Computed values

Q: What does RPBE//PBE0-D3(BJ) give for the gas-phase reaction Sc2Br6 → 2 ScBr3 (remark: not checked against measurements)?
A: The Δ_dissH(298 K) is 136.6 kJ/mol.

Q: What does ωB97M(2)//PBE0-D3(BJ) give for the gas-phase reaction [BBr3]2 → 2 BBr3 (remark: not checked against measurements; the dimer is a loose pair)?
A: The 298 K dissociation enthalpy is 9.4 kJ/mol.

Q: What does CCSD(T)//PBE0-D3(BJ) give for the gas-phase reaction [Ga(OH)]2 → 2 Ga(OH) (remark: not checked against measurements)?
A: The 298 K dissociation enthalpy is 111.4 kJ/mol.

Task: estimate the PBE0-D3(BJ) result for the gas-phase reaction [InMe2(NMe2)]2 → 2 InMe2(NMe2) (remark: not checked against measurements).
Answer: 298 K dissociation enthalpy 193.8 kJ/mol and reaction entropy at 298 K and 1 bar 211 J/(mol K)

Task: estimate the r²SCAN-D4//PBE0-D3(BJ) result for the gas-phase reaction [AgI]2 → 2 AgI (remark: not checked against measurements).
Answer: 298 K dissociation enthalpy 197.1 kJ/mol

Task: estimate the r²SCAN-D4//PBE0-D3(BJ) result for the gas-phase reaction [La(OSiMe3)3]2 → 2 La(OSiMe3)3 (remark: not checked against measurements).
Answer: 298 K dissociation enthalpy 233.3 kJ/mol

Task: estimate the r²SCAN+rVV10//PBE0-D3(BJ) result for the gas-phase reaction Nb2Cl10 → 2 NbCl5 (remark: not checked against measurements).
Answer: Δ_dissH(298 K) 50.8 kJ/mol

Q: What does PBE0-D3(BJ) give for the gas-phase reaction Zr2I8 → 2 ZrI4 (remark: not checked against measurements)?
A: The Δ_dissH(298 K) is 43.5 kJ/mol and the reaction entropy at 298 K and 1 bar is 165 J/(mol K).

Q: What does r²SCAN-D4//PBE0-D3(BJ) give for the gas-phase reaction [Ba(NEtMe)2]2 → 2 Ba(NEtMe)2 (remark: not checked against measurements)?
A: The 298 K dissociation enthalpy is 200.0 kJ/mol.

Q: What does PBE0-D3(BJ) give for the gas-phase reaction [GaH2(SMe)]2 → 2 GaH2(SMe) (remark: not checked against measurements)?
A: The 298 K dissociation enthalpy is 151.6 kJ/mol and the reaction entropy at 298 K and 1 bar is 187 J/(mol K).

Q: What does ωB97M(2)//PBE0-D3(BJ) give for the gas-phase reaction [ZnH(NEtMe)]2 → 2 ZnH(NEtMe) (remark: not checked against measurements)?
A: The 298 K dissociation enthalpy is 146.5 kJ/mol.

Q: What does ωB97M(2)//PBE0-D3(BJ) give for the gas-phase reaction Al2(CH3CH2CH2CH2)2(CH3)4 → 2 Al(CH3CH2CH2CH2)(CH3)2 (remark: not checked against measurements)?
A: The Δ_dissH(298 K) is 79.2 kJ/mol.

Q: What does PBE0-D3(BJ) give for the gas-phase reaction [InH2Me]2 → 2 InH2Me (remark: not checked against measurements)?
A: The 298 K dissociation enthalpy is 100.0 kJ/mol and the reaction entropy at 298 K and 1 bar is 171 J/(mol K).

Task: estimate the ωB97M-V//PBE0-D3(BJ) result for the gas-phase reaction [MoEt4]2 → 2 MoEt4 (remark: not checked against measurements; spin-contaminated; a ground state's spin is unsure; the dimer is a loose pair).
Answer: 298 K dissociation enthalpy 20.9 kJ/mol, free energy change ΔG for the reaction at 298 K, 1 bar -35 kJ/mol, free energy change ΔG for the reaction at 500 K, 1 bar -76 kJ/mol and free energy change ΔG for the reaction at 700 K, 1 bar -116 kJ/mol

Task: estimate the r²SCAN-D4//PBE0-D3(BJ) result for the gas-phase reaction [Sn(OtBu)2]2 → 2 Sn(OtBu)2 (remark: not checked against measurements).
Answer: 298 K dissociation enthalpy 165.1 kJ/mol

Q: What does ωB97M-V//PBE0-D3(BJ) give for the gas-phase reaction [La(NMe2)3]2 → 2 La(NMe2)3 (remark: not checked against measurements)?
A: The 298 K dissociation enthalpy is 206.6 kJ/mol, the free energy change ΔG for the reaction at 298 K, 1 bar is 149 kJ/mol, the free energy change ΔG for the reaction at 500 K, 1 bar is 107 kJ/mol and the free energy change ΔG for the reaction at 700 K, 1 bar is 66 kJ/mol.

Task: estimate the ωB97M-V//PBE0-D3(BJ) result for the gas-phase reaction [WO2Cl2]2 → 2 WO2Cl2 (remark: not checked against measurements).
Answer: 298 K dissociation enthalpy 60.2 kJ/mol, free energy change ΔG for the reaction at 298 K, 1 bar 2 kJ/mol, free energy change ΔG for the reaction at 500 K, 1 bar -40 kJ/mol and free energy change ΔG for the reaction at 700 K, 1 bar -82 kJ/mol

Task: estimate the CCSD(T)//PBE0-D3(BJ) result for the gas-phase reaction [La(NHMe)3]2 → 2 La(NHMe)3 (remark: not checked against measurements).
Answer: 298 K dissociation enthalpy 208.8 kJ/mol

Task: estimate the ωB97M(2)//PBE0-D3(BJ) result for the gas-phase reaction [Ag(iPr-fmd)]2 → 2 Ag(iPr-fmd) (iPr-fmd: N,N'-diisopropylformamidinato) (remark: not checked against measurements).
Answer: 298 K dissociation enthalpy 366.5 kJ/mol

Q: What does ωB97M(2)//PBE0-D3(BJ) give for the gas-phase reaction [Zn(CF3)2]2 → 2 Zn(CF3)2 (remark: not checked against measurements; the dimer is a loose pair)?
A: The 298 K dissociation enthalpy is 49.0 kJ/mol.

Q: What does ωB97M(2)//PBE0-D3(BJ) give for the gas-phase reaction [Ge(NMe2)2]2 → 2 Ge(NMe2)2 (remark: not checked against measurements)?
A: The 298 K dissociation enthalpy is 86.6 kJ/mol.